Calculated properties

HSE06+D3(BJ)//r2SCAN+rVV10 gives a 2-atom Sn cluster on β-Si3N4(10-10) with 4.5 NH2 and 4.5 NH per nm² (lowest form found, unreacted with the surface) (remark: the same calculation in r2SCAN+rVV10 missed its lab check; may include a change of the surface itself) an average adatom–adatom binding energy per atom of the cluster, isolated-adatom reference (positive = attractive) of 0.68 eV, an energy cost of splitting off one atom as an isolated adatom of 1.36 eV and a binding energy per atom relative to free atoms (positive = bound) of 2.21 eV. r2SCAN+rVV10 gives a cluster of 3 Al atoms on a single layer of 1T-HfS2 (lowest-energy isomer identified, without surface reaction) (remark: this method missed its lab check; the flat form isn't level) an average adatom–adatom binding energy per atom of the cluster, isolated-adatom reference (positive = attractive) of 0.03 eV, an energy cost of splitting off one atom as an isolated adatom of 0.24 eV, an E/atom above the bulk metal of 1.32 eV and a binding energy per atom relative to free atoms (positive = bound) of 2.42 eV. DFT (PBEsol) gives a 2-atom Mn cluster on bare RuO2(110) (lowest form found, unreacted with the surface) (remark: the same calculation in r2SCAN+rVV10 missed its lab check; the slab's magnetism may be an artefact) an average adatom–adatom binding energy per atom of the cluster, isolated-adatom reference (positive = attractive) of 0.11 eV, an energy cost of splitting off one atom as an isolated adatom of 0.22 eV and a binding energy per atom relative to free atoms (positive = bound) of 4.08 eV. HSE06+D3(BJ)//r2SCAN+rVV10 gives a 6-atom Mg cluster on bare monoclinic HfO2(-111) (lowest form found, unreacted with the surface) (remark: the same calculation in r2SCAN+rVV10 missed its lab check; a larger cell may hold a lower, longer shape; rests on an intact structure that is metastable against reacting with the surface) an average adatom–adatom binding energy per atom of the cluster, isolated-adatom reference (positive = attractive) of 0.29 eV. RPBE predicts that magnesium cluster containing 2 atoms, supported on iridium(111) (lowest-energy isomer identified, without surface reaction) (remark: the same calculation in r2SCAN+rVV10 missed its lab check) has an average adatom–adatom binding energy per atom of the cluster, isolated-adatom reference (positive = attractive) of -0.07 eV, an energy cost of splitting off one atom as an isolated adatom of -0.14 eV, an E/atom above the bulk metal of -0.78 eV and a binding energy per atom relative to free atoms (positive = bound) of 2.12 eV. r2SCAN+rVV10 predicts that Ta_n (n = 4) on bare rutile-phase TiO2(110) (lowest-energy isomer identified, without surface reaction) (remark: this method missed its lab check; rests on an intact structure that is metastable against reacting with the surface; depends on the slab's thickness) has an average adatom–adatom binding energy per atom of the cluster, isolated-adatom reference (positive = attractive) of 1.23 eV, an energy cost of splitting off one atom as an isolated adatom of 2.69 eV, an E/atom above the bulk metal of 1.57 eV, a binding energy per atom relative to free atoms (positive = bound) of 6.73 eV and a dissociation energy into adsorbed 2-atom and 2-atom clusters of 1.41 eV. HSE06+D3(BJ)//r2SCAN+rVV10 gives a 6-atom Re cluster on α-cristobalite SiO2(101) with 4.9 F per nm² (lowest form found, unreacted with the surface) (remark: the same calculation in r2SCAN+rVV10 missed its lab check; rests on an intact structure that is metastable against reacting with the surface) an average adatom–adatom binding energy per atom of the cluster, isolated-adatom reference (positive = attractive) of 3.29 eV, a binding energy per atom relative to free atoms (positive = bound) of 3.63 eV and a dissociation energy into adsorbed 4-atom and 2-atom clusters of 8.37 eV. rev-vdW-DF2 gives a 6-atom Re cluster on monolayer h-BN (lowest form found, unreacted with the surface) (remark: the same calculation in r2SCAN+rVV10 missed its lab check; a cluster changed between flat and heaped in this method; the flat form isn't level) an average adatom–adatom binding energy per atom of the cluster, isolated-adatom reference (positive = attractive) of 4.48 eV, an E/atom above the bulk metal of 3.41 eV, a binding energy per atom relative to free atoms (positive = bound) of 4.67 eV, a dissociation energy into adsorbed 4-atom and 2-atom clusters of 8.16 eV and a dissociation energy into adsorbed 3-atom and 3-atom clusters of 9.16 eV. HSE06+D3(BJ)//r2SCAN+rVV10 gives a cluster of 6 Sb atoms on a single layer of 1T-PtSe2 (lowest-energy isomer identified, without surface reaction) (remark: the same calculation in r2SCAN+rVV10 missed its lab check; the intact adatom is only metastable) an average adatom–adatom binding energy per atom of the cluster, isolated-adatom reference (positive = attractive) of 1.79 eV. DFT (PBEsol) predicts that Sn_3 cluster on monolayer MoTe2 (lowest-energy isomer identified, without surface reaction) (remark: the same calculation in r2SCAN+rVV10 missed its lab check) has an average adatom–adatom binding energy per atom of the cluster, isolated-adatom reference (positive = attractive) of 1.26 eV and an energy cost of splitting off one atom as an isolated adatom of 1.98 eV. DFT (PBEsol) predicts that Sn_3/H:Si(100)-(2×1), each dimer atom singly H-capped (lowest-energy isomer identified, without surface reaction) (remark: the same calculation in r2SCAN+rVV10 missed its lab check; the intact adatom is only metastable; rests on an intact structure that is metastable against reacting with the surface; the heaped form may be barely stable, or a saddle) has an average adatom–adatom binding energy per atom of the cluster, isolated-adatom reference (positive = attractive) of 0.76 eV and an energy cost of splitting off one atom as an isolated adatom of 1.11 eV. r2SCAN+rVV10 gives antimony cluster containing 4 atoms, supported on copper(100) (lowest-energy isomer identified, without surface reaction) (remark: this method missed its lab check) an average adatom–adatom binding energy per atom of the cluster, isolated-adatom reference (positive = attractive) of 0.03 eV, an energy cost of splitting off one atom as an isolated adatom of 0.07 eV, a binding energy per atom relative to free atoms (positive = bound) of 3.85 eV and a dissociation energy into adsorbed 2-atom and 2-atom clusters of -0.13 eV. DFT (PBEsol) predicts that silver cluster (n = 2) on a bare RuAl(110) substrate (lowest-energy isomer identified, without surface reaction) (remark: the same calculation in r2SCAN+rVV10 missed its lab check) has an average adatom–adatom binding energy per atom of the cluster, isolated-adatom reference (positive = attractive) of 0.13 eV, an energy cost of splitting off one atom as an isolated adatom of 0.26 eV, an E/atom above the bulk metal of 0.17 eV and a binding energy per atom relative to free atoms (positive = bound) of 2.92 eV. rev-vdW-DF2 predicts that platinum cluster (n = 3) on a bare InP(110) substrate (best structure found, including reacted configurations) (remark: the same calculation in r2SCAN+rVV10 missed its lab check; an atom lies within the surface; may include a change of the surface itself; it reacts with the surface, and a lower structure may well be missing) has an average adatom–adatom binding energy per atom of the cluster, isolated-adatom reference (positive = attractive) of 0.39 eV. DFT (PBEsol) gives a 4-atom Mn cluster on bare β-Mo2N(001) (lowest form found, unreacted with the surface) (remark: the same calculation in r2SCAN+rVV10 missed its lab check) an average adatom–adatom binding energy per atom of the cluster, isolated-adatom reference (positive = attractive) of 0.37 eV, a binding energy per atom relative to free atoms (positive = bound) of 3.73 eV and a dissociation energy into adsorbed 2-atom and 2-atom clusters of 1.33 eV. r2SCAN+rVV10 gives W_3 cluster on the bare TiSi2(001) surface of the C54 phase (lowest-energy isomer identified, without surface reaction) (remark: this method missed its lab check; rests on an intact structure that is metastable against reacting with the surface; the thin slab distorts; the surface is metastable, as it has a lower form) an average adatom–adatom binding energy per atom of the cluster, isolated-adatom reference (positive = attractive) of 1.06 eV, an energy cost of splitting off one atom as an isolated adatom of 1.86 eV, an E/atom above the bulk metal of 2.20 eV and a binding energy per atom relative to free atoms (positive = bound) of 6.15 eV.